[r2SCAN+rVV10 on rescaled rev-vdW-DF2 geometries] Sc_Al in γ-TiAl(110) (Al termination, depth 2.7 Å), indexed on the four-atom unit cell (remark: the same calculation in rev-vdW-DF2 missed its lab check on pure metals; the slab may have a lower magnetic state): substitution energy E_sub (Sc on the Al site, elemental solid reference states) = 1.70 eV, seg. energy (ref. like site at depth 5.5 Å, negative favors this site) = -0.07 eV
[BEEF-vdW on rescaled rev-vdW-DF2 geometries] single Pd impurity on a subsurface Ni site 3.4 Å deep in ferromagnetic Ni(100) (remark: the same calculation in rev-vdW-DF2 missed its lab check on pure metals): energy to replace one nickel atom with palladium, using solid palladium and ferromagnetic solid nickel as reservoirs = 0.26 eV, seg. energy (ref. like site at depth 5.2 Å, negative favors this site) = -0.01 eV
[rev-vdW-DF2] Al/Ru-terminated RuAl(110) with one Ru atom 4.2 Å below the surface replaced by Sc (remark: this method missed its lab check on pure metals): substitution energy E_sub (Sc on the Ru site, elemental solid reference states) = 0.27 eV
[RPBE on rescaled rev-vdW-DF2 geometries] Ir in place of one Si atom in the top plane of the Ni/Si-terminated NiSi(010) surface, axes b < a < c (remark: the same calculation in rev-vdW-DF2 missed its lab check on pure metals; a host atom moved far off its site): substitution energy E_sub (Ir on the Si site, elemental solid reference states) = 1.11 eV, seg. energy (ref. like site at depth 5.0 Å, negative favors this site) = -1.08 eV
[rev-vdW-DF2] one Ir atom in Mo(100) (substitutional site, top surface layer) (remark: this method missed its lab check on pure metals): substitution energy E_sub (Ir on the Mo site, elemental solid reference states) = -1.04 eV, seg. energy (ref. like site at depth 4.6 Å, negative favors this site) = -1.10 eV
[r2SCAN] substitutional Li on the Ni site in amorphous Ni50Zr50, averaged over sites (remark: not checked against measurements; a learned potential made the glass; only 2 sites gave a value): ΔE_sub, reference: bulk Li, bulk Ni = 1.77 eV
[BEEF-vdW on rescaled rev-vdW-DF2 geometries] one Nb atom in Rh(111) (substitutional site, top surface layer) (remark: the same calculation in rev-vdW-DF2 missed its lab check on pure metals): substitution energy E_sub (Nb on the Rh site, elemental solid reference states) = -1.53 eV, seg. energy (ref. like site at depth 4.3 Å, negative favors this site) = 0.33 eV
[BEEF-vdW on rescaled rev-vdW-DF2 geometries] substitutional Cu at a site 2.3 Å below the Ru(10-11) surface (remark: the same calculation in rev-vdW-DF2 missed its lab check on pure metals): substitution energy E_sub (Cu on the Ru site, elemental solid reference states) = 1.06 eV, seg. energy (ref. like site at depth 4.4 Å, negative favors this site) = 0.21 eV
[RPBE on rescaled rev-vdW-DF2 geometries] S in place of one Co atom 0.2 Å below the Al/Co-terminated CoAl(110) surface, S relaxes off the site (remark: the same calculation in rev-vdW-DF2 missed its lab check on pure metals): substitutional formation energy (S from H2S(g) − H2(g), Co to ferromagnetic solid Co) = -0.86 eV, seg. energy (ref. like site at depth 4.1 Å, negative favors this site) = -4.00 eV
[BEEF-vdW on rescaled rev-vdW-DF2 geometries] Mo_Si in the outermost plane of the mixed Si/Ti-terminated C54-TiSi2(131) surface, lattice constants ordered a < b < c (remark: the same calculation in rev-vdW-DF2 missed its lab check on pure metals): substitution energy E_sub (Mo on the Si site, elemental solid reference states) = 1.65 eV, seg. energy (ref. like site at depth 4.6 Å, negative favors this site) = -0.04 eV
[BEEF-vdW on rescaled rev-vdW-DF2 geometries] single Pd_Ir defect on a site 0.7 Å under the stepped (211) surface of Ir (remark: the same calculation in rev-vdW-DF2 missed its lab check on pure metals): substitution energy E_sub (Pd on the Ir site, elemental solid reference states) = 0.00 eV, seg. energy (ref. like site at depth 4.6 Å, negative favors this site) = -0.51 eV